Formula & Space group & Case & Method & Remark & Result \\
\hline
KRuO$_3$ & #194 & - & r2SCAN & without LO-TO splitting & highest-frequency Γ mode without LO–TO splitting 775 cm^-1 \\
ZnSb$_2$ & #14 & temperature: 600, bands: hse06, carriers: electrons, doping: 19 & AMSET without the carriers' screening of phonons (r2SCAN's bands fitted to HSE06's, with spin-orbit coupling) & - & 1/τ$_{POP}$ (electrons, pure crystal, 600 K) 15.8 per ps; Seebeck coefficient calculated with AMSET at 600 K and an electron concentration of 10¹⁹ cm⁻³ -321 μV/K \\
Ti$_5$C$_4$H & #12 & - & isotropic Eliashberg theory in r2SCAN & - & r2SCAN-based isotropic Migdal–Eliashberg critical temperature corrected for spin-orbit interaction where applicable 0.0 K \\
ZnSc$_8$Ti$_9$N$_{18}$ & #166 & - & r2SCAN & - & cell volume per atom 10 Å³/atom \\
Cd2SeS & I-42d & (110) surface & r2SCAN & - & ionization potential 6.1 eV \\
AuAlTe$_2$ & #122 & - & HSE06+D3 & without LO-TO splitting & highest-frequency Γ mode without LO–TO splitting 338 cm^-1 \\
LaY$_3$Rh$_3$PtSbTe$_3$ & #38 & temperature: 300 & Boltzmann equation in r2SCAN+rVV10 & - & BTE-calculated mean phonon thermal conductivity κ$_{ph}$ at 300 K using the r²SCAN functional 1.81 W/(m K); worst-direction phonon thermal conductivity k$_{ph}$ at 300 K (Boltzmann transport, r2SCAN) 1.54 W/(m K); ratio of largest to smallest principal lattice thermal conductivity at 300 K from the phonon Boltzmann equation at the r²SCAN level 1.44; average phonon broadening relative to mode frequency at 300 K from the BTE with the r2SCAN functional 1.32 %; off-diagonal share of the lattice thermal conductivity at 300 K from r2SCAN Boltzmann transport 7.92 % \\
ordered LaIn$_{0.25}$Al$_{0.75}$N$_2$ & #152 & - & HSE06, of the electrons alone, at long wavelengths & - & refractive index 2.450; birefringence magnitude 0.030 \\